Calculated properties

| formula | symmetry | theory | remark | maximum zone-center phonon frequency (no LO-TO splitting) [cm-1] |
|---|---|---|---|---|
| Ba2AuN | Cmcm | MACE-MPA-0 (machine-learned potential) | without LO-TO splitting | 298 |